DFT results

1. clean Mo(110), reaction [C7H15F3NSi]* + MoCl5 → Cl* + [C7H15F3NSi]MoCl4* at a full inhibitor layer of (dimethylamino)dimethyl(3,3,3-trifluoropropyl)silane (bound by SiMe2(C2H4CF3)(NMe2) → SiC7H15NF3* + ½ H2; 2.0 per nm²), 1.54 nm² cell: optB88-vdW//r2SCAN+rVV10 (remark: not checked against measurements; the top may be a constrained point on the way into the layer) transition-state energy relative to the separated reactants -1.40 eV